Formula & Space group & Theory & Result \\
\hline
Cu$_{2}$TaTi & Pmmm & DFT (r2SCAN) & calculated band gap 0.0 eV \\
Al$_{2}$PAs & R$\bar{3}$m & TASK & conduction-band effective mass 0.23 m0 \\
SnAlPt & F$\bar{4}$3m & DFT (PBEsol) & average volume per atom 19 Å3/atom \\
YScAg2S4 & Cmm2 & hybrid DFT (HSE06) & ρ 4.821 g cm⁻³; mean nearest-neighbor separation 2.592 Å; unit-cell parameter a 9.095 Å; unit cell dimension b 9.130 Å; unit-cell edge length c 3.964 Å; mean bond length at the Y site for 6-fold coordination 2.769 Å \\